DFT results

r2SCAN+rVV10 run on tetragonal P4mm BaTiO3(001) ferroelectric capacitor with Rh(001) electrodes under short-circuit boundary conditions, 16 cation planes thick, ending in TiO2 below and BaO above, fcc Rh strained to fit the film, abrupt single-domain model, polarized toward the top interface, planes counted from the interface that the polarization points away from (remark: not checked against measurements) finished: out-of-plane polar displacement of cations relative to anions in cation layer 1 = 0.09 Å, out-of-plane polar displacement of cations relative to anions in cation layer 2 = 0.15 Å, out-of-plane polar displacement of cations relative to anions in cation layer 3 = 0.15 Å, out-of-plane polar displacement of cations relative to anions in cation layer 4 = 0.14 Å, out-of-plane polar displacement of cations relative to anions in cation layer 5 = 0.15 Å, out-of-plane polar displacement of cations relative to anions in cation layer 6 = 0.14 Å
r2SCAN+rVV10 run on a shorted capacitor of tetragonal (P4mm) PbTiO3 (001) between Ni-ended NiAl(001) electrodes, 17 cation planes thick, ending in PbO, CsCl-type NiAl strained to fit the film, abrupt single-domain model, planes counted from the interface that the polarization points away from (remark: not checked against measurements) finished: out-of-plane polar displacement of cations relative to anions in cation layer 1 = 0.47 Å, out-of-plane polar displacement of cations relative to anions in cation layer 2 = 0.26 Å, out-of-plane polar displacement of cations relative to anions in cation layer 3 = 0.43 Å, out-of-plane polar displacement of cations relative to anions in cation layer 4 = 0.31 Å, out-of-plane polar displacement of cations relative to anions in cation layer 5 = 0.41 Å, out-of-plane polar displacement of cations relative to anions in cation layer 6 = 0.31 Å
r2SCAN+rVV10 run on MFM capacitor at 0 V (ferroelectric: Pca21 Hf0.5Zr0.5O2 (111), both electrodes: Al (111)), ordered alloy, 6 cation layers thick, Al (fcc) strained to the film's in-plane lattice, single-domain state, abrupt interfaces, polarization zero at cubic fluorite, layer 1 on the negative bound-charge side (remark: not checked against measurements) finished: out-of-plane polar displacement of cations relative to anions in cation layer 1 = 0.16 Å, out-of-plane polar displacement of cations relative to anions in cation layer 2 = 0.17 Å, out-of-plane polar displacement of cations relative to anions in cation layer 3 = 0.17 Å, out-of-plane polar displacement of cations relative to anions in cation layer 4 = 0.17 Å, out-of-plane polar displacement of cations relative to anions in cation layer 5 = 0.17 Å, out-of-plane polar displacement of cations relative to anions in cation layer 6 = 0.18 Å
r2SCAN+rVV10 run on a shorted capacitor of tetragonal (P4mm) KNbO3 (001) between SrO-ended SrNbO3(001) electrodes, 17 cation planes thick, ending in NbO2, cubic perovskite SrNbO3 strained to fit the film, abrupt single-domain model, planes counted from the interface that the polarization points away from (remark: not checked against measurements) finished: out-of-plane polar displacement of cations relative to anions in cation layer 1 = 0.26 Å, out-of-plane polar displacement of cations relative to anions in cation layer 2 = 0.21 Å, out-of-plane polar displacement of cations relative to anions in cation layer 3 = 0.20 Å, out-of-plane polar displacement of cations relative to anions in cation layer 4 = 0.11 Å, out-of-plane polar displacement of cations relative to anions in cation layer 5 = 0.16 Å, out-of-plane polar displacement of cations relative to anions in cation layer 6 = 0.09 Å
r2SCAN+rVV10 run on short-circuited CoSi2(111)/GaN(0001)/CoSi2(111) capacitor with a wurtzite film and Si-terminated electrodes, 8 cation planes thick, fluorite-type CoSi2 strained to fit the film, abrupt single-domain model, planes counted from the interface that the polarization points away from (remark: not checked against measurements; an electrode reconstructed) finished: out-of-plane polar displacement of cations relative to anions in cation layer 1 = 0.66 Å, out-of-plane polar displacement of cations relative to anions in cation layer 2 = 0.65 Å, out-of-plane polar displacement of cations relative to anions in cation layer 3 = 0.65 Å, out-of-plane polar displacement of cations relative to anions in cation layer 4 = 0.65 Å, out-of-plane polar displacement of cations relative to anions in cation layer 5 = 0.65 Å, out-of-plane polar displacement of cations relative to anions in cation layer 6 = 0.65 Å
r2SCAN+rVV10 run on metal–ferroelectric–metal stack (P4mm KNbO3 (001) film, IrAl (001) electrodes with Ir termination, short-circuited), abrupt interfaces, CsCl-type IrAl strained to match a single-domain, NbO2-terminated film of 17 cation planes, numbered from the film face carrying negative bound charge (remark: not checked against measurements; the electrode is strained by up to 6.1%) finished: out-of-plane polar displacement of cations relative to anions in cation layer 1 = 0.01 Å, out-of-plane polar displacement of cations relative to anions in cation layer 2 = 0.11 Å, out-of-plane polar displacement of cations relative to anions in cation layer 3 = 0.12 Å, out-of-plane polar displacement of cations relative to anions in cation layer 4 = 0.08 Å, out-of-plane polar displacement of cations relative to anions in cation layer 5 = 0.12 Å, out-of-plane polar displacement of cations relative to anions in cation layer 6 = 0.07 Å
r2SCAN+rVV10 run on short-circuited Al(001)/wurtzite Al0.67Sc0.33N(0001)/Al(001) capacitor, film thickness: 8 cation planes, alloy order: zigzag minority-cation chains, electrodes: fcc Al strained to the film, interfaces: abrupt, single domain, plane order: tail to head of P (remark: not checked against measurements; an electrode reconstructed) finished: out-of-plane polar displacement of cations relative to anions in cation layer 1 = 0.52 Å, out-of-plane polar displacement of cations relative to anions in cation layer 2 = 0.53 Å, out-of-plane polar displacement of cations relative to anions in cation layer 3 = 0.52 Å, out-of-plane polar displacement of cations relative to anions in cation layer 4 = 0.52 Å, out-of-plane polar displacement of cations relative to anions in cation layer 5 = 0.52 Å, out-of-plane polar displacement of cations relative to anions in cation layer 6 = 0.52 Å
r2SCAN+rVV10 run on MFM capacitor at 0 V (ferroelectric: Pca21 Hf0.5Zr0.5O2 (111), both electrodes: Ir (111)), ordered alloy, 8 cation layers thick, Ir (fcc) strained to the film's in-plane lattice, single-domain state, abrupt interfaces, polarization zero at cubic fluorite, layer 1 on the negative bound-charge side (remark: not checked against measurements) finished: out-of-plane polar displacement of cations relative to anions in cation layer 1 = 0.13 Å, out-of-plane polar displacement of cations relative to anions in cation layer 2 = 0.18 Å, out-of-plane polar displacement of cations relative to anions in cation layer 3 = 0.17 Å, out-of-plane polar displacement of cations relative to anions in cation layer 4 = 0.17 Å, out-of-plane polar displacement of cations relative to anions in cation layer 5 = 0.17 Å, out-of-plane polar displacement of cations relative to anions in cation layer 6 = 0.17 Å
r2SCAN+rVV10 run on a shorted capacitor of tetragonal (P4mm) BaTiO3 (001) between LaO-ended LaNiO3(001) electrodes, 17 cation planes thick, ending in TiO2, cubic perovskite LaNiO3 strained to fit the film, abrupt single-domain model, planes counted from the interface that the polarization points away from (remark: not checked against measurements) finished: out-of-plane polar displacement of cations relative to anions in cation layer 1 = 0.10 Å, out-of-plane polar displacement of cations relative to anions in cation layer 2 = 0.07 Å, out-of-plane polar displacement of cations relative to anions in cation layer 3 = 0.08 Å, out-of-plane polar displacement of cations relative to anions in cation layer 4 = 0.06 Å, out-of-plane polar displacement of cations relative to anions in cation layer 5 = 0.08 Å, out-of-plane polar displacement of cations relative to anions in cation layer 6 = 0.06 Å
r2SCAN+rVV10 run on short-circuited Al(111)/wurtzite AlN(0001)/Al(111) capacitor, 8 cation planes thick, fcc Al strained to fit the film, abrupt single-domain model, polarized from bottom to top, with one N moved from the film's outermost layer into the electrode at the top interface, one per 58 Å², neutral cell, planes counted from the interface that the polarization points away from (remark: not checked against measurements; an electrode reconstructed) finished: out-of-plane polar displacement of cations relative to anions in cation layer 1 = 0.58 Å, out-of-plane polar displacement of cations relative to anions in cation layer 2 = 0.59 Å, out-of-plane polar displacement of cations relative to anions in cation layer 3 = 0.59 Å, out-of-plane polar displacement of cations relative to anions in cation layer 4 = 0.59 Å, out-of-plane polar displacement of cations relative to anions in cation layer 5 = 0.59 Å, out-of-plane polar displacement of cations relative to anions in cation layer 6 = 0.59 Å
r2SCAN+rVV10 run on tetragonal P4mm PbZr0.5Ti0.5O3(001) ferroelectric capacitor with Ag(001) electrodes under short-circuit boundary conditions, 17 cation planes thick, ending in (Zr,Ti)O2, ordered alloy, fcc Ag strained to fit the film, abrupt single-domain model, planes counted from the interface that the polarization points away from (remark: not checked against measurements) finished: out-of-plane polar displacement of cations relative to anions in cation layer 1 = 0.34 Å, out-of-plane polar displacement of cations relative to anions in cation layer 2 = 0.34 Å, out-of-plane polar displacement of cations relative to anions in cation layer 3 = 0.31 Å, out-of-plane polar displacement of cations relative to anions in cation layer 4 = 0.40 Å, out-of-plane polar displacement of cations relative to anions in cation layer 5 = 0.31 Å, out-of-plane polar displacement of cations relative to anions in cation layer 6 = 0.40 Å
r2SCAN+rVV10 run on a shorted capacitor of tetragonal (P4mm) BaTiO3 (001) between TiN(001) electrodes, 17 cation planes thick, ending in TiO2, rock-salt TiN strained to fit the film, abrupt single-domain model, planes counted from the interface that the polarization points away from (remark: not checked against measurements; the electrode is strained by up to 6.1%) finished: out-of-plane polar displacement of cations relative to anions in cation layer 1 = 0.13 Å, out-of-plane polar displacement of cations relative to anions in cation layer 2 = 0.11 Å, out-of-plane polar displacement of cations relative to anions in cation layer 3 = 0.13 Å, out-of-plane polar displacement of cations relative to anions in cation layer 4 = 0.11 Å, out-of-plane polar displacement of cations relative to anions in cation layer 5 = 0.13 Å, out-of-plane polar displacement of cations relative to anions in cation layer 6 = 0.10 Å
r2SCAN+rVV10 run on tetragonal P4mm KNbO3(001) ferroelectric capacitor with Al(001) electrodes under short-circuit boundary conditions, 17 cation planes thick, ending in KO, fcc Al strained to fit the film, abrupt single-domain model, planes counted from the interface that the polarization points away from (remark: not checked against measurements; an electrode reconstructed) finished: out-of-plane polar displacement of cations relative to anions in cation layer 1 = 0.30 Å, out-of-plane polar displacement of cations relative to anions in cation layer 2 = 0.08 Å, out-of-plane polar displacement of cations relative to anions in cation layer 3 = 0.08 Å, out-of-plane polar displacement of cations relative to anions in cation layer 4 = 0.11 Å, out-of-plane polar displacement of cations relative to anions in cation layer 5 = 0.06 Å, out-of-plane polar displacement of cations relative to anions in cation layer 6 = 0.11 Å
r2SCAN+rVV10 run on short-circuited SrRuO3/PbTiO3/SrRuO3 (001) capacitor with a tetragonal P4mm film and SrO-terminated electrodes, 17 cation planes thick, ending in TiO2, cubic perovskite SrRuO3 strained to fit the film, abrupt single-domain model, planes counted from the interface that the polarization points away from (remark: not checked against measurements) finished: out-of-plane polar displacement of cations relative to anions in cation layer 1 = 0.18 Å, out-of-plane polar displacement of cations relative to anions in cation layer 2 = 0.19 Å, out-of-plane polar displacement of cations relative to anions in cation layer 3 = 0.17 Å, out-of-plane polar displacement of cations relative to anions in cation layer 4 = 0.19 Å, out-of-plane polar displacement of cations relative to anions in cation layer 5 = 0.17 Å, out-of-plane polar displacement of cations relative to anions in cation layer 6 = 0.19 Å
r2SCAN+rVV10 run on short-circuited TaC(111)/Al0.75Sc0.25N(0001)/TaC(111) capacitor with a wurtzite film and C-terminated electrodes, 8-cation-layer monodomain film, minority cations ordered in zigzag chains, sharp interfaces, NaCl-type TaC electrodes strained to the film lattice, layer index increasing in the direction of the polarization (remark: not checked against measurements) finished: out-of-plane polar displacement of cations relative to anions in cation layer 1 = 0.44 Å, out-of-plane polar displacement of cations relative to anions in cation layer 2 = 0.59 Å, out-of-plane polar displacement of cations relative to anions in cation layer 3 = 0.57 Å, out-of-plane polar displacement of cations relative to anions in cation layer 4 = 0.56 Å, out-of-plane polar displacement of cations relative to anions in cation layer 5 = 0.56 Å, out-of-plane polar displacement of cations relative to anions in cation layer 6 = 0.56 Å
r2SCAN+rVV10 run on polar Pca2_1 Hf0.5Zr0.5O2(111) slab between the W faces of two WN(0001) electrodes shorted together, 6 cation planes thick, ordered alloy, NiAs-type WN strained to fit the film, abrupt single-domain model, polarization counted from cubic fluorite, planes counted from the interface that the polarization points away from (remark: not checked against measurements) finished: out-of-plane polar displacement of cations relative to anions in cation layer 1 = 0.19 Å, out-of-plane polar displacement of cations relative to anions in cation layer 2 = 0.20 Å, out-of-plane polar displacement of cations relative to anions in cation layer 3 = 0.20 Å, out-of-plane polar displacement of cations relative to anions in cation layer 4 = 0.20 Å, out-of-plane polar displacement of cations relative to anions in cation layer 5 = 0.19 Å, out-of-plane polar displacement of cations relative to anions in cation layer 6 = 0.23 Å